First-principles data

GaF3(01-12) + 1 GaF3 unit, added Ga atom (originally bonded to 6 F) carrying 2 HCOO (the surface has 2 F fewer), periodic surface cell, 2.01 nm² in area
functional: r²SCAN+rVV10
remark: a state may be metastable
Bader charge on Ga: 2.15 e
total ligand charge from Bader analysis: -1.26 e
Δz(Ga), outward positive: 0.56 Å
smallest bond length linking the gallium atom to the surface: 1.93 Å
N_b(Ga–surface), remaining: 2

InAlP2 (P-4m2), Ga on Al's site
functional: r²SCAN
net atomic charge of Ga from Bader analysis, defect charge state 0: 0.94 e